Computed values

SevenNet-0 (machine-learned potential) predicts that a free-standing 2D crystal of GaIn5Se2Te4 has an energy of mixing from In5GaSe6 and In5GaTe6 as such sheets of -0.921 meV/atom.